DFT results

MgSiB4 (#65); optB88-vdW (remark: doubtful: it includes the strain energy of another functional's geometry); ΔE relative to the P6/mmm configuration -13.67 meV/atom